First-principles data

O vacancy with added N near the interface of orthorhombic HfO2(100) on amorphous SiO2, 0.3 Å from interface 1, on the orthorhombic HfO2 side by r²SCAN (remark: one site in one model; not checked against measurements) → passivation reaction energy (negative if exothermic) exchanging atoms with N2 molecules (Fermi level at mid-gap of orthorhombic HfO2) -0.45 eV, passivation reaction energy (negative if exothermic) from NH3, releasing 3/2 H2 (Fermi level at mid-gap of orthorhombic HfO2) 0.54 eV